Formula, Symmetry, Method, V/N [Å³/atom]
monoclinic Fe2Pd8Ir, No. 12, DFT-PBEsol, 14.1